First-principles data

crystal & case & theory & remark & charge state stable throughout the band gap of Si$_{0.75}$Ge$_{0.25}$ [e] \\
\hline
interstitial Cu near the interface of SiO2 on Si0.75Ge0.25(001) strained to Si & 2.3 Å into the Si0.75Ge0.25 from interface 2, bonded to 1 Ge + 5 Si at charge +1 & hybrid DFT (HSE06) & one site in one model; shallow levels aren't counted & 1 \\